Relaxed structures from a DFT study of the reaction O-H* + Hf(NMe2)4 → O-Hf(NMe2)3* + HNMe2 (first ligand exchange) on hydroxylated wurtzite ZnO(10-10), with 3.0 terminal OH, 3.0 bridging OH and 3.0 H2O per nm²

They can include metastable forms and reference structures, such as a clean host or a free molecule. Learned potentials proposed many of the starting structures, and made any amorphous part.

A slab (C8H56HfN4O80Zn64), relaxed in r2SCAN+rVV10 with the first 88 atoms held:
213
Lattice="12.9027 0 0 0 10.3924 0 0 0 32.5" pbc="T T F"
H 1.854 4.167 6.003
H 8.318 4.17 6.008
H 1.847 9.373 6
H 8.319 9.37 6.008
H 6.069 4.037 6.57
H 12.515 4.037 6.569
H 6.075 9.238 6.571
H 12.517 9.236 6.568
O 1.286 4.003 6.761
O 5.088 4.026 6.765
O 7.744 4.007 6.762
O 11.533 4.026 6.764
O 1.282 9.206 6.76
O 5.092 9.226 6.764
O 7.747 9.205 6.763
O 11.533 9.224 6.76
H 4.942 3.122 7.176
H 11.389 3.121 7.174
H 4.946 8.321 7.171
H 11.388 8.32 7.169
H 1.544 2.453 7.562
H 7.999 2.456 7.565
H 1.546 7.647 7.561
H 8.002 7.651 7.565
O 4.84 1.925 8.349
O 11.291 1.925 8.347
Zn 1.596 5.087 8.326
Zn 8.048 5.091 8.327
O 4.841 7.121 8.347
O 11.292 7.121 8.347
Zn 1.595 10.286 8.326
Zn 8.048 10.287 8.33
Zn 4.858 0.016 8.388
Zn 11.307 0.016 8.384
O 1.598 1.899 8.387
O 8.049 1.902 8.389
Zn 4.857 5.212 8.388
Zn 11.308 5.212 8.388
O 1.599 7.095 8.386
O 8.051 7.097 8.39
Zn 3.285 2.573 9.286
Zn 6.37 2.577 9.334
Zn 9.738 2.574 9.289
Zn 12.822 2.575 9.333
O 3.223 4.545 9.29
O 9.675 4.546 9.292
Zn 3.287 7.769 9.285
Zn 6.372 7.772 9.333
Zn 9.739 7.77 9.288
Zn 12.823 7.772 9.332
O 3.223 9.742 9.289
O 9.676 9.742 9.292
O 0.008 4.541 9.365
O 6.46 4.542 9.366
O 0.007 9.737 9.365
O 6.46 9.737 9.367
O 3.217 1.942 11.145
O 9.669 1.943 11.146
O 3.217 7.139 11.144
O 9.669 7.139 11.147
O 0 1.941 11.18
O 6.451 1.942 11.181
Zn 0.002 5.164 11.217
Zn 3.221 5.161 11.169
Zn 6.453 5.164 11.218
Zn 9.673 5.161 11.171
O 0 7.138 11.18
O 6.451 7.138 11.181
Zn 0.001 10.359 11.217
Zn 3.221 10.357 11.169
Zn 6.452 10.36 11.218
Zn 9.673 10.357 11.171
Zn 1.617 2.58 12.08
Zn 4.825 2.575 12.082
Zn 8.068 2.58 12.08
Zn 11.278 2.576 12.082
O 1.624 4.546 12.136
O 4.824 4.545 12.131
O 8.075 4.546 12.136
O 11.277 4.545 12.132
Zn 1.617 7.776 12.079
Zn 4.826 7.771 12.081
Zn 8.068 7.777 12.08
Zn 11.279 7.772 12.082
O 1.623 9.742 12.136
O 4.824 9.74 12.131
O 8.075 9.743 12.136
O 11.276 9.74 12.132
Zn 1.615 0.001 13.985
O 1.604 1.969 13.954
O 4.839 1.963 13.956
O 8.032 1.959 13.951
O 11.295 1.962 13.955
Zn 1.619 5.197 13.979
Zn 4.848 5.185 13.995
Zn 8.041 5.184 13.994
Zn 11.293 5.193 13.976
O 1.608 7.164 13.953
O 4.852 7.16 13.971
O 8.05 7.155 13.961
O 11.307 7.16 13.955
Zn 4.837 10.381 13.98
Zn 8.04 10.379 13.992
Zn 11.291 10.383 13.977
Zn -0.001 2.568 14.908
Zn 3.223 2.59 14.882
Zn 6.441 2.613 14.921
Zn 9.655 2.591 14.851
O 0.005 4.548 14.913
O 3.216 4.564 14.915
O 9.685 4.559 14.879
Zn 0.005 7.806 14.898
Zn 3.227 7.785 14.884
Zn 9.675 7.765 14.879
O 6.435 9.721 14.906
O 9.673 9.735 14.865
O 0.005 9.778 14.929
O 3.217 9.758 14.911
O 6.444 4.588 14.964
Zn 6.46 7.742 14.968
Zn 6.337 0.006 16.744
O 3.199 1.973 16.733
O 9.665 1.956 16.691
Zn 9.56 5.18 16.727
Zn 0.004 5.251 16.709
O 9.686 7.134 16.732
O 3.215 7.167 16.74
Zn 9.749 10.385 16.698
Zn 3.295 0.008 16.754
O 6.411 1.965 16.776
O 12.897 1.974 16.801
Zn 3.323 5.204 16.753
O 0.016 7.19 16.771
Zn 12.824 10.375 16.795
Zn 6.479 5.141 16.909
O 6.506 7.157 16.886
O 11.291 4.508 17.647
O 8.044 9.783 17.566
Zn 11.244 2.532 17.669
Zn 4.815 2.647 17.706
Zn 8.054 2.572 17.724
O 1.6 4.533 17.709
O 8.1 4.486 17.723
Zn 4.834 7.826 17.724
Zn 11.253 7.815 17.739
O 1.612 9.739 17.707
O 4.817 9.735 17.736
O 11.261 9.737 17.719
Zn 1.622 2.515 17.772
O 4.824 4.555 17.759
Zn 1.629 7.738 17.764
Zn 8.126 7.767 17.771
H 8.085 10.371 18.379
H 11.26 5.095 18.451
H 1.66 10.287 18.534
H 1.628 5.047 18.551
H 4.734 0.545 18.909
H 11.13 0.533 18.948
H 4.682 5.732 18.918
O 8.339 1.35 19.238
O 4.596 1.448 19.325
O 10.95 1.444 19.329
O 1.931 1.456 19.348
O 4.512 6.636 19.33
O 11.382 6.567 19.274
O 1.806 6.671 19.367
H 9.951 1.433 19.475
H 3.618 1.465 19.529
H 8.804 4.972 19.491
H 12.306 6.456 19.544
H 3.527 6.646 19.484
O 8.952 7.918 19.549
H 9.191 8.854 19.597
H 7.733 1.448 19.978
H 12.772 8.518 19.954
H 1.38 1.624 20.117
H 7.09 6.49 20.217
H 1.501 7.041 20.2
H 6.683 4.76 20.285
H 12.661 10.205 20.439
H 11.97 4.343 20.55
N 8.752 5.205 20.491
C 7.33 5.544 20.698
C 12.546 9.171 20.801
H 10.006 3.556 20.925
H 8.273 3.228 21.107
Hf 10.213 7.097 21.133
C 9.056 3.98 21.247
N 11.22 8.925 21.325
H 0.528 4.854 21.412
C 12.346 4.676 21.522
H 0.427 9.018 21.567
H 7.779 8.839 21.692
H 7.135 5.646 21.764
H 10.952 0.559 21.881
N 11.651 5.855 21.978
H 12.236 3.829 22.218
H 9.126 4.217 22.31
C 10.919 9.942 22.317
C 7.789 8.295 22.639
N 8.9 7.367 22.7
H 6.818 7.782 22.734
H 9.933 9.784 22.75
H 0.401 6.531 23.126
H 11.649 9.93 23.146
C 12.226 6.321 23.227
H 7.835 9.035 23.454
H 11.742 7.242 23.562
H 12.12 5.579 24.034
H 9.692 5.929 24.011
C 8.876 6.65 23.956
H 7.93 6.098 24.09
H 8.965 7.331 24.817

A slab (C8H56HfN4O80Zn64), relaxed in r2SCAN+rVV10 with the first 88 atoms held:
213
Lattice="12.9027 0 0 0 10.3924 0 0 0 32.5" pbc="T T F"
H 1.854 4.167 6.003
H 8.318 4.17 6.008
H 1.847 9.373 6
H 8.319 9.37 6.008
H 6.069 4.037 6.57
H 12.515 4.037 6.569
H 6.075 9.238 6.571
H 12.517 9.236 6.568
O 1.286 4.003 6.761
O 5.088 4.026 6.765
O 7.744 4.007 6.762
O 11.533 4.026 6.764
O 1.282 9.206 6.76
O 5.092 9.226 6.764
O 7.747 9.205 6.763
O 11.533 9.224 6.76
H 4.942 3.122 7.176
H 11.389 3.121 7.174
H 4.946 8.321 7.171
H 11.388 8.32 7.169
H 1.544 2.453 7.562
H 7.999 2.456 7.565
H 1.546 7.647 7.561
H 8.002 7.651 7.565
O 4.84 1.925 8.349
O 11.291 1.925 8.347
Zn 1.596 5.087 8.326
Zn 8.048 5.091 8.327
O 4.841 7.121 8.347
O 11.292 7.121 8.347
Zn 1.595 10.286 8.326
Zn 8.048 10.287 8.33
Zn 4.858 0.016 8.388
Zn 11.307 0.016 8.384
O 1.598 1.899 8.387
O 8.049 1.902 8.389
Zn 4.857 5.212 8.388
Zn 11.308 5.212 8.388
O 1.599 7.095 8.386
O 8.051 7.097 8.39
Zn 3.285 2.573 9.286
Zn 6.37 2.577 9.334
Zn 9.738 2.574 9.289
Zn 12.822 2.575 9.333
O 3.223 4.545 9.29
O 9.675 4.546 9.292
Zn 3.287 7.769 9.285
Zn 6.372 7.772 9.333
Zn 9.739 7.77 9.288
Zn 12.823 7.772 9.332
O 3.223 9.742 9.289
O 9.676 9.742 9.292
O 0.008 4.541 9.365
O 6.46 4.542 9.366
O 0.007 9.737 9.365
O 6.46 9.737 9.367
O 3.217 1.942 11.145
O 9.669 1.943 11.146
O 3.217 7.139 11.144
O 9.669 7.139 11.147
O 0 1.941 11.18
O 6.451 1.942 11.181
Zn 0.002 5.164 11.217
Zn 3.221 5.161 11.169
Zn 6.453 5.164 11.218
Zn 9.673 5.161 11.171
O 0 7.138 11.18
O 6.451 7.138 11.181
Zn 0.001 10.359 11.217
Zn 3.221 10.357 11.169
Zn 6.452 10.36 11.218
Zn 9.673 10.357 11.171
Zn 1.617 2.58 12.08
Zn 4.825 2.575 12.082
Zn 8.068 2.58 12.08
Zn 11.278 2.576 12.082
O 1.624 4.546 12.136
O 4.824 4.545 12.131
O 8.075 4.546 12.136
O 11.277 4.545 12.132
Zn 1.617 7.776 12.079
Zn 4.826 7.771 12.081
Zn 8.068 7.777 12.08
Zn 11.279 7.772 12.082
O 1.623 9.742 12.136
O 4.824 9.74 12.131
O 8.075 9.743 12.136
O 11.276 9.74 12.132
O 8.051 7.157 13.948
O 1.601 1.963 13.955
O 4.841 1.964 13.959
O 8.047 1.964 13.954
O 11.293 1.959 13.957
Zn 1.611 5.188 13.992
Zn 4.84 5.182 13.987
Zn 8.056 5.188 13.992
Zn 11.289 5.181 13.984
O 1.602 7.158 13.954
O 4.843 7.154 13.952
O 11.296 7.153 13.954
Zn 1.608 10.386 13.988
Zn 4.838 10.384 13.981
Zn 8.059 10.388 13.988
Zn 11.294 10.379 13.982
Zn 3.217 2.588 14.881
Zn 6.449 2.584 14.919
Zn 9.668 2.584 14.877
Zn 12.9 2.578 14.915
O 0 4.555 14.922
O 3.223 4.56 14.916
O 6.45 4.56 14.935
O 9.671 4.554 14.904
Zn 3.223 7.775 14.878
Zn 6.45 7.778 14.906
Zn 9.67 7.776 14.872
Zn 12.9 7.771 14.914
O 0.004 9.749 14.925
O 9.674 9.75 14.895
O 3.222 9.75 14.903
O 6.449 9.757 14.923
O 3.216 1.956 16.732
O 9.66 1.953 16.724
O 3.232 7.166 16.73
O 9.666 7.153 16.716
Zn 3.295 10.382 16.743
Zn 9.756 10.381 16.739
O 12.896 1.95 16.79
O 6.443 1.967 16.799
Zn 3.303 5.197 16.767
Zn 6.376 5.197 16.797
Zn 9.748 5.188 16.754
Zn 12.822 5.18 16.781
O 6.449 7.168 16.776
O 12.888 7.156 16.793
Zn 6.384 10.386 16.778
Zn 12.831 10.371 16.783
Zn 11.266 2.627 17.694
Zn 4.817 2.651 17.697
O 1.606 4.498 17.674
O 8.065 4.513 17.692
O 11.279 4.533 17.736
Zn 4.829 7.835 17.71
Zn 11.259 7.82 17.713
O 1.619 9.697 17.696
O 8.072 9.703 17.665
O 11.282 9.732 17.737
O 4.831 9.755 17.745
Zn 1.617 2.504 17.751
Zn 8.074 2.513 17.763
O 4.832 4.56 17.763
Zn 1.608 7.682 17.755
Zn 8.073 7.688 17.756
H 1.633 5.074 18.493
H 8.117 5.08 18.514
H 1.657 10.254 18.516
H 8.124 10.259 18.487
H 4.72 0.533 18.858
H 11.186 0.531 18.897
H 11.176 5.754 18.953
H 4.891 5.903 19.025
H 2.871 6.466 19.244
O 1.908 1.433 19.339
O 4.58 1.423 19.317
O 8.385 1.412 19.319
O 11.046 1.433 19.32
O 1.902 6.558 19.299
O 8.372 6.589 19.309
O 10.993 6.656 19.339
O 4.746 6.804 19.405
H 3.6 1.446 19.506
H 10.064 1.447 19.513
H 9.995 6.645 19.49
H 6.233 9.077 19.912
H 6.374 3.492 19.968
H 1.302 1.617 20.063
H 7.805 1.571 20.068
H 3.807 3.822 20.069
H 7.791 6.812 20.059
H 3.81 9.163 20.104
H 7.945 9.16 20.366
H 2.499 7.328 20.723
C 6.926 9.041 20.758
H 2.352 9.714 20.941
C 6.384 3.806 21.026
C 3.98 4.119 21.114
C 3.289 9.163 21.063
H 7.339 4.3 21.219
N 5.292 4.694 21.318
H 3.191 4.853 21.361
H 6.727 9.923 21.391
N 3.041 7.773 21.496
N 6.796 7.801 21.503
H 6.338 2.889 21.635
Hf 5.08 6.675 21.563
H 3.803 3.245 21.757
H 3.903 9.689 21.799
H 8.832 7.671 22.051
H 1.198 8.201 22.441
C 7.837 7.705 22.516
C 2.163 7.739 22.677
H 1.998 6.706 22.98
H 7.706 6.804 23.117
H 7.821 8.571 23.195
H 2.625 8.272 23.505
N 4.964 6.634 23.632
H 5.283 8.712 23.776
H 4.657 4.583 23.917
C 5.108 7.841 24.417
C 4.707 5.505 24.498
H 4.22 8.052 25.035
H 3.762 5.616 25.055
H 5.96 7.773 25.112
H 5.501 5.387 25.252

A slab (C8H56HfN4O80Zn64), relaxed in r2SCAN+rVV10 with the first 88 atoms held:
213
Lattice="12.9027 0 0 0 10.3924 0 0 0 32.5" pbc="T T F"
H 1.854 4.167 6.003
H 8.318 4.17 6.008
H 1.847 9.373 6
H 8.319 9.37 6.009
H 6.069 4.037 6.57
H 12.515 4.037 6.569
H 6.075 9.238 6.571
H 12.516 9.236 6.568
O 1.286 4.004 6.761
O 5.088 4.026 6.765
O 7.744 4.007 6.762
O 11.533 4.026 6.764
O 1.282 9.206 6.76
O 5.092 9.226 6.764
O 7.748 9.205 6.763
O 11.533 9.224 6.76
H 4.942 3.122 7.176
H 11.389 3.121 7.174
H 4.946 8.321 7.171
H 11.388 8.32 7.169
H 1.544 2.453 7.562
H 7.999 2.456 7.565
H 1.546 7.647 7.561
H 8.002 7.651 7.565
O 4.84 1.925 8.349
O 11.291 1.925 8.347
Zn 1.596 5.087 8.326
Zn 8.048 5.091 8.327
O 4.842 7.121 8.347
O 11.292 7.121 8.347
Zn 1.596 10.286 8.326
Zn 8.048 10.287 8.33
Zn 4.858 0.016 8.388
Zn 11.308 0.016 8.384
O 1.598 1.9 8.387
O 8.049 1.902 8.39
Zn 4.858 5.212 8.388
Zn 11.308 5.212 8.388
O 1.599 7.095 8.386
O 8.051 7.097 8.39
Zn 3.285 2.573 9.286
Zn 6.37 2.577 9.334
Zn 9.738 2.574 9.288
Zn 12.822 2.575 9.333
O 3.223 4.545 9.29
O 9.675 4.546 9.292
Zn 3.287 7.769 9.285
Zn 6.372 7.772 9.333
Zn 9.739 7.77 9.288
Zn 12.823 7.772 9.332
O 3.223 9.742 9.289
O 9.676 9.742 9.292
O 0.008 4.541 9.365
O 6.46 4.542 9.366
O 0.007 9.737 9.365
O 6.46 9.737 9.367
O 3.217 1.942 11.145
O 9.669 1.943 11.146
O 3.217 7.139 11.144
O 9.669 7.139 11.147
O 0 1.941 11.18
O 6.451 1.942 11.182
Zn 0.002 5.164 11.217
Zn 3.221 5.161 11.169
Zn 6.453 5.164 11.218
Zn 9.673 5.161 11.171
O 0 7.138 11.18
O 6.451 7.138 11.181
Zn 0.001 10.359 11.217
Zn 3.221 10.357 11.169
Zn 6.452 10.36 11.218
Zn 9.673 10.357 11.171
Zn 1.617 2.58 12.08
Zn 4.825 2.576 12.082
Zn 8.068 2.58 12.08
Zn 11.278 2.576 12.082
O 1.624 4.546 12.136
O 4.824 4.545 12.131
O 8.075 4.546 12.136
O 11.277 4.545 12.132
Zn 1.617 7.776 12.079
Zn 4.826 7.771 12.081
Zn 8.068 7.777 12.08
Zn 11.279 7.772 12.082
O 1.624 9.742 12.136
O 4.824 9.74 12.131
O 8.075 9.743 12.136
O 11.276 9.74 12.132
O 11.287 7.147 13.947
O 8.047 7.153 13.943
O 1.606 1.965 13.956
O 4.839 1.966 13.959
O 8.048 1.966 13.954
O 11.292 1.963 13.956
Zn 1.613 5.187 13.996
Zn 4.828 5.179 13.995
Zn 8.053 5.186 13.991
Zn 11.299 5.177 13.99
O 1.613 7.156 13.954
O 4.833 7.151 13.961
Zn 1.616 10.384 13.988
Zn 4.843 10.383 13.978
Zn 8.062 10.391 13.984
Zn 11.285 10.384 13.978
Zn 3.22 2.607 14.877
Zn 6.448 2.584 14.918
Zn 9.667 2.582 14.878
Zn 12.901 2.582 14.909
O 0.009 4.557 14.944
O 6.446 4.559 14.935
O 9.672 4.552 14.898
Zn 3.221 7.759 14.91
Zn 6.449 7.778 14.9
Zn 9.663 7.779 14.861
Zn 12.899 7.772 14.885
O 3.231 9.732 14.885
O 12.899 9.75 14.898
O 6.457 9.756 14.915
O 9.67 9.752 14.901
O 3.214 4.58 14.958
Zn 3.326 0.01 16.713
O 3.229 1.976 16.721
O 9.66 1.962 16.728
Zn 9.747 5.184 16.742
O 9.655 7.147 16.705
O 12.89 7.138 16.746
Zn 9.746 10.39 16.746
O 6.455 1.967 16.794
O 12.883 1.971 16.786
Zn 3.279 5.174 16.838
Zn 6.369 5.192 16.798
Zn 12.852 5.172 16.815
O 3.206 7.146 16.791
O 6.458 7.161 16.766
Zn 6.406 10.388 16.77
Zn 12.819 10.389 16.751
Zn 11.262 7.83 17.634
O 1.629 9.753 17.572
Zn 1.621 2.458 17.743
Zn 4.83 2.632 17.712
Zn 11.26 2.629 17.713
O 8.068 4.519 17.695
O 11.277 4.54 17.74
Zn 1.606 7.753 17.699
Zn 4.845 7.838 17.71
O 4.849 9.745 17.705
O 8.075 9.703 17.692
O 11.284 9.734 17.716
Zn 8.074 2.514 17.769
O 1.604 4.491 17.79
O 4.838 4.539 17.774
Zn 8.07 7.691 17.756
H 1.67 10.29 18.419
H 8.136 5.079 18.514
H 8.123 10.256 18.517
H 1.586 4.773 18.75
H 4.758 0.507 18.858
H 11.186 0.526 18.913
H 11.192 5.728 18.858
H 4.845 5.793 19.019
O 1.926 1.286 19.263
O 4.601 1.398 19.305
O 8.381 1.422 19.327
O 11.034 1.427 19.327
O 8.433 6.631 19.324
O 11.082 6.64 19.28
O 4.943 6.726 19.342
H 3.619 1.38 19.488
H 10.051 1.435 19.519
H 10.107 6.675 19.513
O 1.163 7.369 19.523
H 0.195 7.362 19.581
H 0.2 3.273 19.77
H 3.211 3.58 19.764
H 1.346 1.421 20.018
H 7.816 6.761 20.05
H 7.814 1.582 20.086
H 4.272 6.949 20.133
H 2.822 9.153 20.144
H 4.547 9.25 20.537
C 0.401 3.824 20.705
C 2.853 3.945 20.736
N 1.586 4.654 20.652
H 12.417 4.443 20.878
H 11.537 8.854 20.906
C 3.558 8.972 20.928
H 0.335 9.348 20.875
H 3.639 4.613 21.116
N 3.538 7.569 21.347
H 2.813 3.082 21.414
H 0.446 3.076 21.512
Hf 1.649 6.568 21.502
C 12.46 8.915 21.509
H 3.341 9.655 21.763
H 5.566 7.597 21.952
N 12.861 7.623 22.027
H 12.257 9.626 22.324
H 10.891 6.958 22.42
C 4.573 7.359 22.36
H 4.575 6.323 22.698
C 11.854 7.111 22.934
H 1.804 3.731 23.21
H 4.418 7.999 23.238
N 1.911 5.814 23.41
H 12.168 6.155 23.358
H 11.666 7.806 23.768
C 1.935 4.49 23.979
H 1.972 7.823 24.049
H 2.882 4.28 24.503
C 2.007 6.809 24.461
H 1.132 4.355 24.722
H 2.943 6.713 25.033
H 1.176 6.722 25.18

A slab (C6H49HfN3O80Zn64), relaxed in r2SCAN+rVV10 with the first 88 atoms held:
203
Lattice="12.9027 0 0 0 10.3924 0 0 0 32.5" pbc="T T F"
H 1.854 4.167 6.003
H 8.318 4.17 6.008
H 1.847 9.373 6
H 8.319 9.37 6.008
H 6.069 4.037 6.57
H 12.515 4.037 6.569
H 6.075 9.238 6.571
H 12.517 9.236 6.568
O 1.286 4.003 6.761
O 5.088 4.026 6.765
O 7.744 4.007 6.762
O 11.533 4.026 6.764
O 1.282 9.206 6.76
O 5.092 9.226 6.764
O 7.747 9.205 6.763
O 11.533 9.224 6.76
H 4.942 3.122 7.176
H 11.389 3.121 7.174
H 4.946 8.321 7.171
H 11.388 8.32 7.169
H 1.544 2.453 7.562
H 7.999 2.456 7.565
H 1.546 7.647 7.561
H 8.002 7.651 7.565
O 4.84 1.925 8.349
O 11.291 1.925 8.347
Zn 1.596 5.087 8.326
Zn 8.048 5.091 8.327
O 4.841 7.121 8.347
O 11.292 7.121 8.347
Zn 1.595 10.286 8.326
Zn 8.048 10.287 8.33
Zn 4.858 0.016 8.388
Zn 11.307 0.016 8.384
O 1.598 1.899 8.387
O 8.049 1.902 8.389
Zn 4.857 5.212 8.388
Zn 11.308 5.212 8.388
O 1.599 7.095 8.386
O 8.051 7.097 8.39
Zn 3.285 2.573 9.286
Zn 6.37 2.577 9.334
Zn 9.738 2.574 9.289
Zn 12.822 2.575 9.333
O 3.223 4.545 9.29
O 9.675 4.546 9.292
Zn 3.287 7.769 9.285
Zn 6.372 7.772 9.333
Zn 9.739 7.77 9.288
Zn 12.823 7.772 9.332
O 3.223 9.742 9.289
O 9.676 9.742 9.292
O 0.008 4.541 9.365
O 6.46 4.542 9.366
O 0.007 9.737 9.365
O 6.46 9.737 9.367
O 3.217 1.942 11.145
O 9.669 1.943 11.146
O 3.217 7.139 11.144
O 9.669 7.139 11.147
O 0 1.941 11.18
O 6.451 1.942 11.181
Zn 0.002 5.164 11.217
Zn 3.221 5.161 11.169
Zn 6.453 5.164 11.218
Zn 9.673 5.161 11.171
O 0 7.138 11.18
O 6.451 7.138 11.181
Zn 0.001 10.359 11.217
Zn 3.221 10.357 11.169
Zn 6.452 10.36 11.218
Zn 9.673 10.357 11.171
Zn 1.617 2.58 12.08
Zn 4.825 2.575 12.082
Zn 8.068 2.58 12.08
Zn 11.278 2.576 12.082
O 1.624 4.546 12.136
O 4.824 4.545 12.131
O 8.075 4.546 12.136
O 11.277 4.545 12.132
Zn 1.617 7.776 12.079
Zn 4.826 7.771 12.081
Zn 8.068 7.777 12.08
Zn 11.279 7.772 12.082
O 1.623 9.742 12.136
O 4.824 9.74 12.131
O 8.075 9.743 12.136
O 11.276 9.74 12.132
O 1.603 7.158 13.946
O 11.283 7.153 13.95
O 1.602 1.963 13.952
O 4.847 1.961 13.958
O 8.047 1.963 13.954
O 11.29 1.96 13.956
Zn 1.612 5.19 13.986
Zn 4.846 5.18 13.988
Zn 8.055 5.191 13.991
Zn 11.285 5.182 13.982
O 4.851 7.153 13.957
O 8.041 7.16 13.956
Zn 1.614 10.388 13.988
Zn 4.848 10.381 13.984
Zn 8.055 10.386 13.992
Zn 11.287 10.381 13.983
Zn 3.221 2.583 14.878
Zn 6.45 2.581 14.926
Zn 9.666 2.582 14.88
Zn 12.9 2.574 14.91
O 0.001 4.551 14.91
O 3.222 4.555 14.903
O 6.455 4.561 14.944
O 9.669 4.555 14.906
Zn 3.225 7.781 14.864
Zn 6.448 7.772 14.94
Zn 9.661 7.781 14.875
Zn 12.895 7.782 14.884
O 0.002 9.758 14.92
O 3.226 9.753 14.902
O 6.454 9.752 14.937
O 9.67 9.754 14.907
O 3.216 1.955 16.724
O 9.663 1.964 16.73
Zn 3.297 5.191 16.75
O 3.208 7.154 16.71
O 9.663 7.154 16.722
O 12.889 7.152 16.747
Zn 3.315 10.385 16.749
O 6.45 1.958 16.801
O 12.895 1.965 16.789
Zn 6.383 5.197 16.807
Zn 9.748 5.19 16.751
Zn 12.832 5.183 16.758
O 6.445 7.168 16.825
Zn 6.385 10.374 16.8
Zn 9.749 10.391 16.754
Zn 12.832 10.388 16.779
Zn 4.816 2.625 17.708
Zn 11.27 2.632 17.707
O 1.613 4.491 17.675
O 4.826 4.532 17.728
O 8.074 4.519 17.711
O 11.291 4.543 17.728
Zn 1.622 7.724 17.682
Zn 11.274 7.833 17.667
O 1.623 9.717 17.673
O 4.833 9.728 17.748
O 8.075 9.71 17.704
O 11.287 9.738 17.73
Zn 1.622 2.484 17.763
Zn 8.073 2.507 17.771
Zn 8.082 7.7 17.784
Zn 4.796 7.817 17.752
H 1.609 4.997 18.518
H 8.151 5.062 18.537
H 1.672 10.245 18.514
H 8.127 10.266 18.527
H 4.735 0.537 18.926
H 11.195 0.543 18.922
H 4.624 5.725 18.857
H 11.245 5.72 18.861
O 1.931 1.404 19.323
O 4.591 1.444 19.33
O 8.391 1.429 19.335
O 11.047 1.447 19.328
O 4.433 6.617 19.277
O 8.508 6.65 19.342
O 11.153 6.626 19.299
O 1.526 6.694 19.328
H 3.609 1.455 19.523
H 10.066 1.457 19.526
H 10.173 6.663 19.524
H 0.617 6.733 19.651
H 1.373 1.578 20.087
H 7.824 1.591 20.094
H 7.99 6.819 20.134
H 0.64 3.749 20.653
H 6.265 5.9 20.817
Hf 3.155 6.65 20.894
H 0.75 9.636 20.937
H 0.214 5.402 21.117
H 3.073 0.06 21.422
C 0.838 4.548 21.392
H 0.353 7.968 21.382
H 2.861 2.863 21.474
N 2.242 4.89 21.471
N 2.405 8.448 21.536
C 1.007 8.81 21.623
C 6.134 6.092 21.885
H 4.303 9.271 21.904
C 3.248 9.533 22.001
C 2.98 3.787 22.063
H 4.045 4.014 22.113
N 4.786 6.524 22.146
H 6.879 6.844 22.204
H 0.46 4.18 22.357
H 6.385 5.164 22.426
H 0.738 9.141 22.637
H 2.63 3.565 23.083
H 3.056 9.774 23.059
C 4.568 6.722 23.566
H 3.539 7.04 23.759
H 5.236 7.494 23.978
H 4.745 5.798 24.139
